## clean Ta(110), surface Ta atom (bonded to 10 Ta, and to 2 C of the adsorbate; level with the adsorbate-free surface's top heavy atom) beside reacted C2H4 (split into C2H2 (on Ta) and 2 × H (on Ta)), θ = 0.81 nm⁻²
r2SCAN+rVV10 results
remark: other products may be lower
shortest bond length Ta-Ta: 2.78 Å
longest bond length Ta-Ta: 3.37 Å
bond length Ta-C (to the adsorbate): 2.27 Å